Simulation summary

[r2SCAN] TiZr3Ba4O12 in I4mm: mean atomic volume = 14.3 Å^3/atom
[r²SCANh] Al7Cd16Ag8SbS32 in I-42m: mean atomic volume = 23.6 Å^3/atom
[HSE06] ZnMgSeS in R3m: mean atomic volume = 23.0 Å^3/atom
[r2SCAN] Y2PdGa in Pmma: mean atomic volume = 23.2 Å^3/atom